Task: estimate the PBE result for the (010) surface plane of orthorhombic RuGeO4 (space group Cmmm) (film 12.7 angstroms in thickness) (remark: doubtful: it includes the strain energy of another functional's geometry).
Answer: surface energy γ 1.19 J m⁻²

Task: estimate the PBEsol result for a Mg_{Y} center in rhombohedral NaYS2 (space group R-3m) (1 out of 7) (remark: doubtful: it includes the strain energy of another functional's geometry).
Answer: substitution energy E_sub 3.93 eV

Task: estimate the HSE06 result for HfTiO4 (space group P2/c).
Answer: calculated smallest direct gap 4.752 eV

Q: What does PET-OMat-S (machine-learned potential) give for cubic Ba2SbVO6 (space group Fm-3m)?
A: The cell volume per atom is 13.9 Å^3/atom.

Q: What does PBEsol give for triclinic SnGeSi22 (space group P1)?
A: The average electron effective mass is 0.27 m_e.

Q: What does PBE give for TiFeO3 (space group R3c)?
A: The maximum local spin moment is 3.429 μB.
As measured, TiFeO3 (ilmenite, R-3) has an ordered moment of 4 μB (for Fe).

Task: estimate the r2SCAN result for trigonal TiSn2SiO8 (space group P3m1).
Answer: average electron effective mass 0.77 m_e

Q: What does PET-MAD-S 1.6 (machine-learned potential) give for tetragonal Zn3PbSn2As6 (space group P-4m2)?
A: The cell volume per atom is 25.8 Å^3/atom.

Q: What does LDA give for the (0001) surface of β-Si3N4 (space group P63/m) (5.9 Å film)?
A: The EA is 4.19 eV.
As measured, Si3N4 (amorphous) has an electron affinity of 2 eV.

Task: estimate the PBE+D3(BJ) result for triclinic ordered ZrBr2.5Cl1.5 (space group P1).
Answer: density 3.710 g/cm^3, average nearest-neighbor distance ⟨d_NN⟩ 2.490 Å, lattice parameter a 6.368 Å, cell length b 6.500 Å, c 7.764 Å and mean Cl NN distance 2.448 Å

Q: What does PBE give for rhombohedral Sc2AlGaO6 (space group R3)?
A: The calculated largest spacing between adjacent energy levels near the Fermi level is 4.816 eV and the calculated energy separation between the highest filled and lowest empty states is 4.816 eV.

Task: estimate the PBE+D3(BJ) result for an isolated sheet of rhombohedral GaTe (space group R3m) (1 layer thick).
Answer: EA 3.79 eV

Q: What does PBEsol give for the (11-20) surface of Al2PAs (space group P3m1) (11.8 Å film)?
A: The surface energy γ is 0.79 J m⁻².

Q: What does PBE give for the (11-20) surface plane of rhombohedral GaAlPSb (space group R3m) (film 6.2 angstroms in thickness)?
A: The average nearest-neighbor distance ⟨d_NN⟩ is 2.445 Å, the separation of the film's two opposite outermost atomic planes is 4.961 Å and the shortest interatomic distance d_min is 2.349 Å.

Q: What does TPSS give for an Ag_{Mg} center (next to 10 Mg and 2 Sn) in orthorhombic Mg6SnAs (space group Amm2) (dopant: Ag, 8.33%)?
A: The D(E) averaged from about 0.4 eV below to about 0.4 eV above E_F is 0.353 states/eV per atom.

Task: estimate the PW91 result for the (11-20) surface of GaAlNAs (space group R3m) (5.3 Å film).
Answer: EA 4.27 eV